Computed values

## K4OI2 [I4/mmm], +2% biaxial strain in the (100) plane
PBE results
c-axis length: 18.09 angstrom
mass density: 2.694 g cm⁻³
nearest-neighbor distance averaged over all atoms: 2.963 angstrom
minimum distance from I to its nearest neighbors: 3.753 angstrom
maximum first-shell I–neighbour separation r_max: 3.812 angstrom
(100) out-of-plane strain: -0.856 %

## FeAsCl [#31], at 2.5 GPa
r2SCAN0 results
calculated electronic band gap: 2.34 eV

## MgZnO2 [C2/m], +2% uniaxial strain along [010]
r²SCAN results
lowest Γ-point phonon frequency excluding acoustic modes (imaginary reported as negative): 123.4 cm⁻¹
relative permittivity εr (electronic contribution, averaged over directions): 3.843
orientationally averaged refractive index in the long-wavelength limit: 1.960

## AlGaAs2 [#156]
LDA results
V/N: 22.3 Å^3/atom